Simulation summary

bare α-quartz SiO2(0001), closed by siloxane bridges, band of the N-C stretch of CH2 bonded to C and N (mixed with the N-C stretch of CH3 bonded to N; the highest in wavenumber of 3 such; 3 modes per cell) at the reacting site after the step Hf(NEtMe)4 → Hf(NEtMe)3* + NEtMe*, 1.4 nm² cell by r2SCAN+rVV10 (remark: not checked against measurements; the product may have lower forms) → IR band intensity per simulation cell (electric field along the surface normal) 22 km/mol
(001) facet of monoclinic ZrO2 hydroxylated to 7.5 bridging OH sites per nm², band of the O-H stretch of OH bonded to two Zr (4 modes per cell) at the reacting site before the step O-H* + HfCl4 → O-HfCl3* + HCl, 1.1 nm² cell by r2SCAN+rVV10 (remark: not checked against measurements) → IR band intensity per simulation cell (electric field along the surface normal) 42 km/mol
bare Mo(110), band of the bend of NH bonded to two Mo and N (the lower in wavenumber of 2 such; one mode per cell) at the reacting site after the step N2H4 → NHNH2* + H* (N2H4 dissociates at a bond to H), 1.1 nm² cell by DFT-PBEsol (remark: not checked against measurements; the product may have lower forms) → IR band intensity per simulation cell (electric field along the surface normal) 0.3 km/mol
hydroxyl-terminated monoclinic HfO2(-111) with 2.3 terminal and 2.3 bridged OH per nm², band of the rock of CH3 bonded to In (the higher in wavenumber of 2 such; 2 modes per cell) at the reacting site after the step O-H* + InMe3 → O-InMe2* + CH4, 1.3 nm² cell by DFT-PBEsol (remark: not checked against measurements; another conformer than in r2SCAN+rVV10; noisy force constants; the product may have lower forms) → IR band intensity per simulation cell (electric field along the surface normal) 38 km/mol
GaN(10-10) passivated with one OH group on every outermost Ga and one H atom on every outermost N, band of the torsion of OH bonded to Ga (5 modes per cell), 1.0 nm² cell by DFT-PBEsol (remark: not checked against measurements) → IR band intensity per simulation cell (electric field along the surface normal) 31 km/mol
NH2/NH-terminated β-Si3N4(0001) (6.0 NH2 nm⁻², 6.0 NH nm⁻²), band of the Si-N stretch of NH2 bonded to Si (mixed with the motion of the slab's own bonds; 5 modes per cell) at the reacting site before the step Ru(dmbd)(CO)3 → Ru(dmbd)(CO)2* + CO (dmbd = 2,3-dimethylbutadiene), 1.5 nm² cell by DFT-PBEsol (remark: not checked against measurements; rough, from few k-points) → in-plane IR intensity per cell (x + y) 370 km/mol
adsorbate-free Ru(0001), band of the Al-O stretch of O bonded to Al, C and Ru (one mode per cell) at the reacting site after the step AlMe2(OiPr) → AlMe(OiPr)* + Me*, 1.0 nm² cell by r2SCAN+rVV10 (remark: not checked against measurements; the product may have lower forms) → IR band intensity per simulation cell (electric field along the surface normal) 3.1 km/mol
adsorbate-free Ir(111), band of the antisymmetric Si-F stretch of F bonded to Si (the higher in wavenumber of 2 such; one mode per cell) at the reacting site before the step F* + SiF3* → SiF4 (earlier: SiF4 dissociates at its bond to F), 1.0 nm² cell by r2SCAN+rVV10 (remark: not checked against measurements) → IR band intensity per simulation cell (electric field along the surface normal) 0.0 km/mol
Ge(110) covered with hydrogen except at the reacting site, band of the symmetric stretch of H bonded to B and Ge (one mode per cell) at the reacting site after the step B2H6(g) → BH3* + BH3(g) (at two bonded surface atoms (bare Ge and bare Ge)), 1.4 nm² cell by rev-vdW-DF2 (remark: not checked against measurements; the product may have lower forms) → IR band intensity per simulation cell (electric field along the surface normal) 6.7 km/mol
Si(100)-(2×1), with one H on each dimer atom, band of the bend of SiH bonded to three Si (6 modes per cell) at the reacting site before the step Si-H* + CoCp2 → Si-C5H5* + CoH(C5H5), 1.2 nm² cell by r2SCAN+rVV10 (remark: not checked against measurements) → IR band intensity per simulation cell (electric field along the surface normal) 0.7 km/mol
pristine m-WO3(001) surface, band of the antisymmetric Mo-O stretch of O bonded to Mo and W (mixed with the W-O stretch of O bonded to Mo and W; one mode per cell) at the reacting site after the step MoO2Cl2 → MoO2Cl* + Cl*, 1.1 nm² cell by DFT-PBEsol (remark: not checked against measurements; the product may have lower forms; less sure, as it couples to atoms that were held; rough, from few k-points) → in-plane IR intensity per cell (x + y) 730 km/mol
Si0.25Ge0.75(001)-(2×1) with all other surface sites capped by H, band of the twist of BH2 bonded to two Si (mixed with the wag of H bonded to B and Si; one mode per cell) at the reacting site after the step B2H6(g) → BH3* + BH3(g) (at the two atoms of one dimer (bare Si and bare Si)), 2.5 nm² cell by rev-vdW-DF2 (remark: not checked against measurements; the product may have lower forms) → IR band intensity per simulation cell (electric field along the surface normal) 0.0 km/mol
hydroxylated α-Al2O3(0001), with 15.3 bridging OH per nm², band of the bend of OH bonded to two Al and Hf (the lower in wavenumber of 2 such; 2 modes per cell) at the reacting site after the step O-H* + HfBr4 → O-HfBr3* + HBr, 1.4 nm² cell by DFT-PBEsol (remark: not checked against measurements; the product may have lower forms) → IR band intensity per simulation cell (electric field along the surface normal) 23 km/mol
pristine (010) face of beta-Ga2O3, band of the symmetric C-H stretch of CH3 bonded to N (2 modes per cell) at the reacting site after the step SiMe3(NMe2) → SiMe3* + NMe2*, 1.4 nm² cell by DFT-PBEsol (remark: not checked against measurements; the product may have lower forms) → IR band intensity per simulation cell (electric field along the surface normal) 55 km/mol
bare (110) surface of GaAs, band of the umbrella of CH3 bonded to N (mixed with the antisymmetric deformation of CH3 bonded to Si; 2 modes per cell) at the reacting site after the step SiMe3(NMe2) → SiMe3* + NMe2*, 1.4 nm² cell by r2SCAN+rVV10 (remark: not checked against measurements; the product may have lower forms) → IR band intensity per simulation cell (electric field along the surface normal) 2.9 km/mol
amorphous InGaZnO4 with 6.9 OH per nm², band of the bend of OH bonded to Ga and In (the lower in wavenumber of 2 such; one mode per cell) at the reacting site before the step O-H* + Si2Cl6 → O-Si(SiCl3)Cl2* + HCl (SiCl3 = trichlorosilyl), 1.2 nm² cell by r2SCAN+rVV10 (remark: not checked against measurements; one small patch, and a learned potential made the glass; less sure, as it couples to atoms that were held) → IR band intensity per simulation cell (electric field along the surface normal) 17 km/mol
hydroxylated hexagonal La2O3(0001), with 10.0 OH per nm², band of the umbrella of CH3 bonded to Si (3 modes per cell) at the reacting site after the step O-H* + SiMe3(NMe2) → O-SiMe3* + HNMe2, 1.2 nm² cell by DFT-PBEsol (remark: not checked against measurements; one of several forms of this termination; the product may have lower forms) → IR band intensity per simulation cell (electric field along the surface normal) 21 km/mol
adsorbate-free Rh(111), band of the symmetric C-H stretch of CH3 bonded to C (the lower in wavenumber of 2 such; one mode per cell) at the reacting site after the step ZnEt2 → ZnEt* + Et*, 1.0 nm² cell by DFT-PBEsol (remark: not checked against measurements; the product may have lower forms) → IR band intensity per simulation cell (electric field along the surface normal) 9.8 km/mol